Computed values

crystal  symmetry  system  theory  remark  result
Y2TeS  P63/mmc  (11-20) surface, 6.0 Å film  r²SCAN  -  D(E) averaged from about 0.2 eV below to about 0.2 eV above E_F 0.511 states/eV per atom
HfCoSi  Pnma  (0 1 0) surface, film 5.7 angstroms in thickness  LDA  -  D(E) averaged from about 0.2 eV below to about 0.2 eV above E_F 0.670 states/eV per atom
V5Cr  Cmmm  (100) surface, 10.4 Å film  LDA  -  D(E) averaged from about 0.2 eV below to about 0.2 eV above E_F 1.490 states/eV per atom
SrMgHfPt2  I-4m2  (1 0 0) surface, film 4.3 angstroms in thickness  LDA  doubtful  D(E) averaged from about 0.2 eV below to about 0.2 eV above E_F 0.870 states/eV per atom
CaMg4La5  P4/mmm  -  r²SCAN  -  D(E) averaged from about 0.2 eV below to about 0.2 eV above E_F 1.048 states/eV per atom
Ag4CuZn5  P4/mmm  -  HISS  -  D(E) averaged from about 0.2 eV below to about 0.2 eV above E_F 0.212 states/eV per atom
Ta5Ru  C2/m  (110) surface, 9.2 Å film  GGA-PBEsol  -  D(E) averaged from about 0.2 eV below to about 0.2 eV above E_F 0.833 states/eV per atom
SrLa2  P-3m1  (10-10) surface, film 16.4 angstroms in thickness  r²SCAN  -  D(E) averaged from about 0.2 eV below to about 0.2 eV above E_F 1.442 states/eV per atom
Sr2MgIn2  P4/mbm  -  vdW-DF2  -  D(E) averaged from about 0.2 eV below to about 0.2 eV above E_F 0.874 states/eV per atom
Rh2ZnSn4  R-3m  (10-11) surface, film 11.1 angstroms in thickness  r²SCAN-L  doubtful  D(E) averaged from about 0.2 eV below to about 0.2 eV above E_F 0.548 states/eV per atom
CrMn2C  Cmcm  -  GGA-PBEsol  -  D(E) averaged from about 0.2 eV below to about 0.2 eV above E_F 1.003 states/eV per atom; modulus of rigidity (Hill average) 142.9 GPa; isotropic Young's modulus in the Voigt–Reuss–Hill (VRH) scheme 374.1 GPa; polycrystalline Poisson's ratio ν (Hill average) 0.309; polycrystalline longitudinal elastic wave velocity v_l 8.017 km/s; transverse wave speed c_T in a polycrystalline solid 4.215 km/s
Hf6CN2  P-31m  (11-20) surface, film 11.1 angstroms in thickness  rev-vdW-DF2  -  D(E) averaged from about 0.2 eV below to about 0.2 eV above E_F 0.905 states/eV per atom
Cs2TlMnCl6  Fm-3m  -  r²SCAN+rVV10  -  D(E) averaged from about 0.2 eV below to about 0.2 eV above E_F 0.207 states/eV per atom; spin polarisation in the vicinity of the Fermi level 100 %; largest atomic spin magnetic moment 4.046 Bohr magnetons
FeRh2In  Fm-3m  (1 1 0) surface, film 4.4 angstroms in thickness  r²SCAN  -  D(E) averaged from about 0.2 eV below to about 0.2 eV above E_F 0.508 states/eV per atom; spin polarisation in the vicinity of the Fermi level -20.62 %; largest atomic spin magnetic moment 3.464 Bohr magnetons
BaIr  R-3m  (11-20) surface, film 8.7 angstroms in thickness  LDA  -  D(E) averaged from about 0.2 eV below to about 0.2 eV above E_F 0.987 states/eV per atom; largest atomic spin magnetic moment 0.000 Bohr magnetons
NbMo3S4Se4  Cm  two-dimensional crystal, 1-layer-thick film  r²SCAN  -  D(E) averaged from about 0.2 eV below to about 0.2 eV above E_F 0.292 states/eV per atom
DyPtGa  Pnma  (0 0 1) surface, film 3.8 angstroms in thickness  GGA-PBEsol  -  D(E) averaged from about 0.2 eV below to about 0.2 eV above E_F 2.877 states/eV per atom; spin polarisation in the vicinity of the Fermi level -82.41 %; largest atomic spin magnetic moment 4.566 Bohr magnetons
gadolinium monosilicide  Pnma  -  PBEsol+SOC  -  D(E) averaged from about 0.2 eV below to about 0.2 eV above E_F 0.719 states/eV per atom; largest atomic spin magnetic moment 6.837 Bohr magnetons; magnitude of the largest atomic orbital magnetic moment 0.023 Bohr magnetons
Ti6NO2  P-31m  (11-20) surface, 7.7 Å film  r²SCAN+D3(BJ)  -  D(E) averaged from about 0.2 eV below to about 0.2 eV above E_F 1.220 states/eV per atom
Ru2CuAl3  -  thin (010)-oriented layer, around 12 Å thick, {110} surface in the parent cubic setting, substitutional Ir on the outermost Ru sites  LDA  -  D(E) averaged from about 0.2 eV below to about 0.2 eV above E_F 0.360 states/eV per atom
BaZnAlSi2  I-4m2  (1 0 0) surface, film 8.9 angstroms in thickness  PBEsol+D3(BJ)  -  D(E) averaged from about 0.2 eV below to about 0.2 eV above E_F 0.305 states/eV per atom
Sc4Pt2CuZn  R-3m  (11-20) surface, film 4.6 angstroms in thickness  r²SCAN  -  D(E) averaged from about 0.2 eV below to about 0.2 eV above E_F 0.830 states/eV per atom
cobalt monosilicide  Pnma  (1 0 0) surface, film 7.9 angstroms in thickness  LDA  -  D(E) averaged from about 0.2 eV below to about 0.2 eV above E_F 0.950 states/eV per atom; spin polarisation in the vicinity of the Fermi level -6.36 %; largest atomic spin magnetic moment 0.450 Bohr magnetons
manganese aluminum  Pmma  (1 0 0) surface, film 21.3 angstroms in thickness  HSE  -  D(E) averaged from about 0.2 eV below to about 0.2 eV above E_F 0.395 states/eV per atom; spin polarisation in the vicinity of the Fermi level -30.86 %; largest atomic spin magnetic moment 3.893 Bohr magnetons